DFT results

At the r2SCAN+rVV10 level, the Bi3GeS6 (021) surface (space group No. 36) shows a surface energy σ of 0.30 J m⁻².
According to r2SCAN, the Na3LiWO5 (102) surface (space group No. 2) has a surface energy σ of 0.58 J m⁻².
According to r2SCAN+U, the Ba2CrNbO6 (10-12) surface (space group No. 194) (remark: perhaps lowered by a distortion) has a surface energy σ of 1.37 J m⁻².
According to r2SCAN, the c-BAs (311) surface (remark: may be polar) has a surface energy σ of 1.94 J m⁻².
According to r2SCAN, the BeSiP2 (100) surface (space group No. 122) has a surface energy σ of 1.36 J m⁻².
According to r2SCAN+rVV10, the ordered Hg0.2Cd0.8Te (310) surface (space group No. 82) has a surface energy σ of 0.43 J m⁻².
At the r2SCAN level, the TiV2Mo3B4 (131) surface (space group No. 38) shows a surface energy σ of 3.36 J m⁻².
At the r2SCAN level, the Ba2AsCl (0001) surface (space group No. 166) shows a surface energy σ of 0.32 J m⁻².
At the r2SCAN+rVV10 level, the Na2CuAs (100) surface (space group No. 63) shows a surface energy σ of 0.50 J m⁻².
According to r2SCAN, the Fe8Al2Si (31-1) surface (space group No. 12) has a surface energy σ of 2.19 J m⁻².
At the r2SCAN level, the CuSc5S8 (311) surface (space group No. 216) shows a surface energy σ of 0.56 J m⁻².
At the r2SCAN+rVV10 level, the ordered InAs0.875P0.125 (110) surface (space group No. 216) shows a surface energy σ of 0.71 J m⁻².